Calculated properties

compound  symmetry  system  functional  remark  result
TaSi2  P6222  Cr on Ta's site, rich limits set by the pure elements or spontaneous vacancies, ignoring other compounds  RPBE on r2SCAN geometries  not checked against measurements  defect formation energy of dissolved Cr, Ta-rich chemical potentials, bulk Cr reference 1.03 eV; defect formation energy of dissolved Cr, Si-rich chemical potentials, bulk Cr reference -0.30 eV
SiO2(101) (α-cristobalite, 4.9 single silanols/nm²)  -  band of the O-H stretch of OH bonded to Hf and Ta (one mode per cell) at the reacting site after the step Ta-O-H* + HfCl4 → Ta-O-HfCl3* + HCl (earlier: TaCl5 binds at O-H and loses Cl as HCl, then H2O replaces the grafted group's Cl with OH, releasing HCl (four times)), A_cell = 1.6 nm²  r2SCAN+rVV10  not checked against measurements; the product may have lower forms  surface-normal component of the infrared intensity per cell 11 km/mol
C on O's site with added H near the interface of amorphous SiO2 on amorphous InGaZnO4  -  1.2 Å into the amorphous SiO2 from interface 1  TASK  one site in one model; a metastable level in HSE06; the passivant doesn't stay bonded at the defect; the defect moves or rebonds away from this site; includes a wider rearrangement of the stack; an unsure charge correction; the same calculation in HSE06 missed its lab check  thermodynamic transition level ε(+5/+4) relative to the valence band maximum of amorphous InGaZnO4 1.98 eV
Ge4SSe3  P-1  W on the Ge site (WGe), ordered alloy, Wyckoff position 2i with 1 S and 2 Se neighbors at an average distance of 2.53 Å  hybrid DFT (HSE06)  -  ZPL position for hole capture by a center of charge 0 0.73 eV; E_rel (h⁺ capture at q = 0) 0.29 eV; mean energy of the phonons coupled to hole capture by a centre of charge 0 24 meV; Huang–Rhys factor S (lower bound, hole capture, q = 0) 12.2; classical activation energy for non-radiative capture of a hole by the defect with charge 0 0.16 eV; luminescence peak if a centre of charge 0 captures a hole radiatively 0.44 eV
a-In–Ga–Zn–O with cation ratio In:Ga:Zn = 1:1:2  -  O atom (bonded to 3 Zn; to 1 In and 3 Zn without the defect; 3.46 Å from the defect) at an O vacancy (charge +2; the missing O was bonded to 1 Ga and 3 Zn; nearest metals Zn at 2.2 Å, Zn at 2.3 Å, Zn at 2.3 Å, Ga at 2.7 Å and Zn at 3.2 Å)  LAK on r2SCAN geometries  such values missed their lab check; a learned potential made the glass  ¹⁷O quadrupolar coupling constant C_Q 1.67 MHz
GaN/SiO2 heterostructure formed on the polar surfaces of GaN  -  O vacancy (charge 0; 1.7 Å into the amorphous SiO2 from the interface at the N face (000-1) of GaN; nearest its centre are Ga at 1.3 Å, Si at 1.4 Å and O at 2.4 Å) in a stack  PBEsol on HSE06 geometries  atoms' shifts narrowly missed their lab check; one small model of the interface  initial-state Si 2p BE with the defect minus that without it, for one atom 3.4 Å from the defect center 0.03 eV; initial-state Si 2p BE with the defect minus that without it, for one atom 3.5 Å from the defect center 0.08 eV; mean initial-state N 1s core-electron binding energy shift (ΔCEBE) induced by the defect on 2 atoms lying 3.7 Å from its centre -0.03 eV; initial-state Ga 2p BE with the defect minus that without it, for one atom 3.7 Å from the defect center -0.01 eV
amorphous GaZnO_x (Ga/Zn = 1/5)  -  Zn atom (bonded to 4 O; 3.90 Å from the defect) at interstitial H (charge -1; as H on metal; nearest metals Zn at 1.7 Å, Zn at 1.8 Å, Zn at 2.8 Å, Zn at 3.3 Å and Zn at 3.4 Å)  DFT (r2SCAN)  not checked against measurements; a learned potential made the glass; usually not the lowest form at this charge; without the cell's charged background, about 0.2 eV higher per unit of positive charge; with the core hole its sign may differ  initial-state contribution to the Zn 1s binding energy shift from the average over Zn atoms in the defect-free film -0.18 eV; change in the atom's initial-state Zn 1s binding energy on introducing the defect -0.09 eV
bilayer of ZrSSe (Se-Zr-S from the bottom) on ZrSSe (S-Zr-Se from the bottom) in AbC CaB stacking  -  bottom-up stacking notation, uppercase anions  DFT-LDA  not checked against measurements  energy difference ΔE from the AbC AbC configuration 97.58 meV per unit cell; perpendicular distance between facing atomic planes of neighbouring layers 3.479 Å
HfO4Zr  Pc  W on the Hf site paired with C on the O site (WHf–CO), ordered alloy, lowest-energy configuration for each charge state  DFT (r2SCAN)  not checked against measurements  ΔV_rel (q = -2, E_F = E_V) 7.5 Å^3; Ω_rel for q = -2 with E_F at the conduction-band minimum 3.3 Å^3; dE_f/dε_∥ ((001) biaxial strain, tension positive, charge state -2, E_F = E_VBM) -118 meV/%; strain derivative of the defect formation energy under uniaxial tension along [100], charge state -2, Fermi level at the VBM -7 meV/%
W  Im-3m  In solute atom at the (110) surface, (5 4 -1) vicinal without reconstruction, In adatoms on 11.6 Å wide terraces separated by steps running along [1-11], In–In spacing 8.2 Å parallel to the steps  DFT (PBEsol)  converged only to about 0.04 eV  work-function shift Δφ with respect to the clean surface -0.23 eV
amorphous InZnO_x (In/Zn = 1/5)  -  O atom (neighbours Zn at 1.92 Å (which has 4 O), Zn at 1.98 Å (4 O), In at 2.18 Å (6 O), In at 2.20 Å (6 O)), pristine structure from quench run 1, 1 eV line broadening, absolute energy scale set by the measured peak of ZnO  r2SCAN with a full core hole  such values missed their lab check; a learned potential made the glass  photon energy at which the O K-edge absorption cross section first reaches 0.25 Mb 531.82 eV; O K-edge XAS centroid (528–548 eV) 538.51 eV; photon energy of the 1st of 3 absorption maxima at the oxygen K edge 533.2 eV; energy position of oxygen K-edge XANES peak 2 of 3 534.5 eV; O K-edge XANES peak position (peak 3 of 3) 538.1 eV
cubic Y2O3  Ia-3  Ge on Y's site, on the Y site with 6 O neighbours at a mean 2.28 Å, net spin 0 μB at charge +1 and 1 μB at charge 0  HISS  one charge is never the lowest (negative U); one vibration describes it poorly; from an extrapolated curve; such values missed their lab check  Huang–Rhys factor on the q = 0 potential energy surface, starting from the q = +1 structure 69